TiSe2 (R-3m)
functional: r2SCAN+rVV10
formation energy per atom: -1.3 eV atom⁻¹

Na2SnGeO5 (P4/nmm)
functional: DFT-r2SCAN
VB1–VB2 splitting: 0.00 eV